DFT results

* NbKS2 (P-6m2, hexagonal): GW (G₀W₀@HSE06) calculated smallest direct gap 1.844 eV